Computed values

Calculations on hcp-Ru STGB (11-24)[1-100] with Zr solute (1 solute atom per 0.65 nm²) with RPBE (remark: the same calculation in r2SCAN missed its lab check) yield a lowest segregation energy, referenced to a substitutional site in bulk Ru (negative values favour segregation) of -1.07 eV.